[LDA] Mg₆ScHf₅N₁₂ [P2/m]: bulk modulus K = 200 GPa
[r2SCAN+rVV10] KAlTe₂ [C2/c]: magnetic moment per atom = 0.00 μ_B/atom
[LDA] HfGe [Fm3̄m], compare: mixture: V0 (LDA) = 18.80 Å³ per atom, LDA-calculated formation enthalpy ΔHf at 0 K = -0.673 eV atom⁻¹
[r2SCAN] CaPrGe₃(131) [Cmcm]: vacuum work function = 3.64 eV
[r2SCANh] Ag16Cd8PtGe7S32 [P1]: theoretical density = 4.94 g/cm³, energy relative to the most stable decomposition products = 38 meV per atom
[r2SCAN] Nb₆GaC₄ [Cmcm]: mean atomic volume = 13.0 Å³ per atom
[r2SCAN] Fe₄CoGeAs₃ [Cm] (remark: the magnetic order is undecided): magnetic moment per atom = 1.32 μ_B/atom
[r2SCAN+rVV10] Na₃PoF [Pm3̄m]: mean atomic volume = 21.0 Å³ per atom
[r2SCAN] Gd₃GaO₆ [Cmc2₁] (remark: the magnetic order is undecided): maximum local magnetic moment = 6.86 μ_B, saturation magnetic polarisation Js = 0.00 T, E(lowest non-FM order) − E(FM) = -3 meV per magnetic atom
[HSEsol] ordered Cd₀.₅Zn₀.₅Te [P4̄m2]: mean atomic volume = 30.9 Å³ per atom
[r2SCAN+rVV10] BaSn2Bi [R-3m], (01-15) surface: vacuum work function = 3.44 eV
[r2SCAN] LiTi₂CO₂(0001) [P6₃/mmc]: vacuum work function = 1.27 eV